{"compound": "Ca4Ta2O9", "space_group": "P21/c", "method": "HSE06", "ε_∞": 3.78, "refractive index n": 1.94, "n_max − n_min": 0.037, "reflectivity below the band gap": 0.103, "α_e [Å³ per formula unit]": 21.9}
{"compound": "tetragonal Mg₂SiSe₄", "space_group": "I4̄2m", "method": "HSE06", "ε_∞": 4.59, "refractive index n": 2.14, "n_max − n_min": 0.001, "reflectivity below the band gap": 0.132, "α_e [Å³ per formula unit]": 24.2}
{"compound": "monoclinic RbTaO₃", "space_group": "C2/m", "method": "HSE06", "ε_∞": 3.31, "refractive index n": 1.82, "n_max − n_min": 0.128, "reflectivity below the band gap": 0.084, "α_e [Å³ per formula unit]": 8.65}
{"compound": "orthorhombic Zn₂VO₄", "space_group": "Imma", "method": "HSE06", "ε_∞": 4.68, "refractive index n": 2.16, "n_max − n_min": 0.221, "reflectivity below the band gap": 0.135, "α_e [Å³ per formula unit]": 9.72}
{"compound": "ZnCoFe4O8", "space_group": "F-43m", "method": "HSE06", "ε_∞": 4.90, "refractive index n": 2.21, "n_max − n_min": 0.000, "reflectivity below the band gap": 0.143, "α_e [Å³ per formula unit]": 20.4}
{"compound": "cubic In₇GeIrO₈", "space_group": "F4̄3m", "method": "HSE06", "ε_∞": 6.13, "refractive index n": 2.48, "n_max − n_min": 0.000, "reflectivity below the band gap": 0.180, "α_e [Å³ per formula unit]": 39.5}
{"compound": "BaBeF4", "space_group": "Pnma", "lab value": "BaBeF4 (phase not stated): refractive index = 1.456 (at 589 nm, middle principal value)", "method": "r2SCAN", "ε_∞": 2.21, "refractive index n": 1.49, "n_max − n_min": 0.014, "reflectivity below the band gap": 0.038, "α_e [Å³ per formula unit]": 5.63, "largest ω_LO among the polar modes [1/cm]": 950}
{"compound": "Sr2CoUO6", "space_group": "P21/c", "method": "r2SCAN+U and HSE06", "ε_∞": 4.16, "ionic contribution to the dielectric constant": 9.92, "refractive index n": 2.04, "n_max − n_min": 0.013, "reflectivity below the band gap": 0.117, "α_e [Å³ per formula unit]": 16.9}
{"compound": "BaCo2(P2O7)2", "space_group": "P-1", "method": "HSE06", "ε_∞": 3.18, "refractive index n": 1.78, "n_max − n_min": 0.075, "reflectivity below the band gap": 0.079, "α_e [Å³ per formula unit]": 28.1}
{"compound": "monoclinic CsSbO₂", "space_group": "C2/c", "method": "HSE06", "ε_∞": 3.27, "refractive index n": 1.81, "n_max − n_min": 0.222, "reflectivity below the band gap": 0.083, "α_e [Å³ per formula unit]": 9.92}
{"compound": "tetragonal MnF₄", "space_group": "I4₁/a", "method": "HSE06", "ε_∞": 2.71, "refractive index n": 1.65, "n_max − n_min": 0.094, "reflectivity below the band gap": 0.059, "α_e [Å³ per formula unit]": 5.21}
{"compound": "cubic Ga₃AlN₄", "space_group": "P4̄3m", "method": "r2SCAN", "ε_∞": 5.12, "ionic contribution to the dielectric constant": 4.24, "refractive index n": 2.26, "n_max − n_min": 0.000, "reflectivity below the band gap": 0.150, "α_e [Å³ per formula unit]": 12.3}
{"compound": "DyVO4", "space_group": "I41/amd", "method": "HSE06", "ε_∞": 3.80, "refractive index n": 1.95, "n_max − n_min": 0.179, "reflectivity below the band gap": 0.103, "α_e [Å³ per formula unit]": 9.16}
{"compound": "cubic Sr₂RuH₆", "space_group": "Fm3̄m", "method": "HSE06", "ε_∞": 3.89, "refractive index n": 1.97, "n_max − n_min": 0.000, "reflectivity below the band gap": 0.107, "α_e [Å³ per formula unit]": 12.8}
{"compound": "monoclinic RbVO₂(SO₄)·3H₂O", "space_group": "P2₁", "method": "HSE06", "ε_∞": 2.52, "refractive index n": 1.59, "n_max − n_min": 0.064, "reflectivity below the band gap": 0.051, "α_e [Å³ per formula unit]": 15.7}
{"compound": "hexagonal Li3Sb", "space_group": "P63/mmc", "method": "r2SCAN", "ε_∞": 7.17, "ionic contribution to the dielectric constant": 4.31, "refractive index n": 2.68, "n_max − n_min": 0.055, "reflectivity below the band gap": 0.208, "α_e [Å³ per formula unit]": 12.7}